Calculated properties

| crystal | symmetry | case | theory | remark | result |
|---|---|---|---|---|---|
| alpha-Al2O3 | - | substitutional C on the O site next to substitutional Hf on the Al site (C_O–Hf_Al), charge 0, C1 symmetry, local vibrational mode: the only one | PBEsol at r2SCAN's lattice | its lab check passed, but had no case like this | harmonic wavenumber 934 cm-1 |
| bare molybdenum (110) substrate | - | loss peak (mostly the wag of CH2 bonded to C and three Mo) in the infrared difference spectrum (after less before, reacting groups only, field normal to the surface, 20 cm-1 line width) of the step Et* → CH2=CH2* + H* (earlier: Et is adsorbed alone), cell covering 1.1 square nanometres | r2SCAN+rVV10 | such values missed their lab check in r2SCAN+rVV10; the product may have lower forms | harmonic wavenumber 1195 cm-1 |
| wurtzite GaN | P6_3mc, hexagonal | substitutional Be on the Ga site next to substitutional P on the N site (Be_Ga–P_N), charge +1, C1 symmetry, local vibrational mode: the 3rd highest of 8, mainly a stretch of P-Be, in a phonon gap | RPBE at r2SCAN's lattice | its lab check passed, but had no case like this | harmonic wavenumber 515 cm-1 |
| amorphous SiO2 with 4.1 OH/nm² | - | band of the O-H stretch of hydrogen-bonded OH bonded to Si (one mode per cell) at the reacting site before the step O-H* + O-Hf(OMe)3* → (O)2Hf(OMe)2* + MeOH (earlier: Hf(OMe)4 monomer binds at O-H and loses OMe as MeOH), cell covering 1.5 square nanometres | r2SCAN+rVV10 | such values missed their lab check in r2SCAN+rVV10; one small patch, and a learned potential made the glass | harmonic wavenumber 3291 cm-1; harmonic wavenumber with D in place of H 2400 cm-1 |
| β-Si3N4(0001) with NH2 and NH coverages of 6.0 and 6.0 nm⁻² | - | band of the skeletal bend at CH bonded to two C and Ru (mixed with the bend of CH bonded to two C and Ru; skeletal bend at Ru bonded to five C and N; the higher in wavenumber of 2 such; 2 modes per cell) at the reacting site after the step N-H* + RuCp2 → N-Ru(C5H5)* + CpH, cell covering 1.5 square nanometres | HSE06-D3(BJ) | such values missed their lab check in r2SCAN+rVV10; the product may have lower forms | harmonic wavenumber (intensity-weighted mean) 829 cm-1 |
| otherwise H-covered Si(110) | - | band of the bend of SiH bonded to Ge and two Si (2 modes per cell) beside the reacting site before the step Si2H6(g) → Si2H5* + H* (at two bonded surface atoms (bare Ge and bare Ge)), 1.3 nm² cell | rev-vdW-DF2 | - | harmonic wavenumber (intensity-weighted mean) 595 cm-1 |
| amorphous InGaZnO4 with 6.9 OH/nm² | - | band of the bend of OH bonded to Ga and Mo (the higher in wavenumber of 2 such; one mode per cell) at the reacting site after the step O-H* + MoO2Cl2 → O-MoO2Cl* + HCl, cell covering 1.2 square nanometres | rev-vdW-DF2 | such values missed their lab check in r2SCAN+rVV10; one small patch, and a learned potential made the glass; the product may have lower forms | harmonic wavenumber 871 cm-1 |
| Ru(0001) + 1/4 ML O (hcp hollows, 2×2) | - | band of the antisymmetric C-H stretch of CH3 bonded to In (4 modes per cell) at the reacting site after the step InMe3 → InMe2* + Me*, cell covering 1.0 square nanometres | r2SCAN+rVV10 | such values missed their lab check in r2SCAN+rVV10; the product may have lower forms | harmonic wavenumber (intensity-weighted mean) 3135 cm-1; anharmonic wavenumber (Morse estimate) 3006 cm-1; harmonic wavenumber with D in place of H 2322 cm-1 |
| m-HfO2(-111) surface without adsorbates | - | band of the umbrella of CH3 bonded to N (mixed with the antisymmetric deformation of CH3 bonded to Si; 4 modes per cell) at the reacting site after the step SiMe2(NMe2)2 → SiMe2(NMe2)* + NMe2*, cell covering 1.3 square nanometres | rev-vdW-DF2 | such values missed their lab check in r2SCAN+rVV10; the product may have lower forms | harmonic wavenumber (intensity-weighted mean) 1393 cm-1 |
| zincblende GaAs | F-43m, cubic | substitutional Be on the Ga site next to Li in an interstitial position (Be_Ga–Li_i), charge 0, C3v symmetry, local vibrational mode: the 2nd highest of 4, 2-fold degenerate | r²SCAN | may depend on the cell's size and k-points | harmonic wavenumber 411 cm-1; harmonic wavenumber (⁶Li in place of ⁷Li at the defect's Li) 414 cm-1 |